With ωB97M-V//r²SCAN+rVV10, we obtain for the reaction C4H11O3Si* + H* → Si(nBu)(OH)3 at a full inhibitor layer of butyltrihydroxysilane (bound by Si(nBu)(OH)3 + H* → SiC4H11O2* + H2O; 2.8 per nm²) on amorphous SiO2 with 4.1 OH per nm² (1.45 nm² cell) (remark: r2SCAN+rVV10 missed its lab check on layers' densities and losses; one patch of a glass that a learned potential made; the slab has a lower form) a reaction energy to the adsorbed products of 1.61 eV, a reaction energy after desorption of the gaseous product of 3.02 eV and a by-product desorption energy of 1.41 eV.

With HSE06-D3(BJ)//r²SCAN+rVV10 with a CCSD(T) cluster correction, we obtain for the reaction CH3* + H* → CH4(g) (recombinative desorption) at two neighbouring rebonded atoms at a step's foot (Si-CH3 and Si-H) on otherwise Cl-covered Si(001)-(2×1) with SB steps (rebonded) (cell cross-section 4.73 nm² parallel to the surface) (remark: r2SCAN+rVV10 missed its lab check on barriers; a state with two lone dangling bonds may have a lower, spin-polarized form) an energy barrier of 3.30 eV.

With r2SCAN, we obtain for La-Mo co-doped m-ZrO2 (P21/c), 6.25 cat% La and 3.12 cat% Mo (fully relaxed Zr29La2MoO64 supercell, one special quasi-random structure) (remark: not checked against measurements) an average high-frequency dielectric constant ε∞ of 4.90.

With optB88-vdW//rev-vdW-DF2, we obtain for the reaction SiH2CH3* → CH3* + SiH2* on Si-terminated TiSi(210) (axes b < c < a) (remark: the same calculation in rev-vdW-DF2 missed its lab check) an activation energy (Ea) relative to the adsorbed reactant state of 1.25 eV.